According to r2SCAN+rVV10, 1,2,4-triazole adsorbed on W(110), with half a layer of O in threefold hollows (2×1) (molecular adsorption, coverage 0.88 nm⁻²) (remark: not checked against measurements; at best metastable, as a reacted form is lower in r2SCAN+rVV10) has an adsorption energy (negative if bound) of -1.35 eV.
At the HSE06 level, a C₃≡Si• defect near the nitrided SiO2/4H-SiC interface on the (0001) and (000-1) faces (0.7 Å into the 4H-SiC from interface 1, the Si face, (0001), of 4H-SiC against nitrided SiO2) (remark: one site in one model; this method failed its lab check) shows a transition level above valence band of amorphous SiO2 (0/-1) of 5.39 eV and a transition level below conduction band of amorphous SiO2 (0/-1) of 2.09 eV.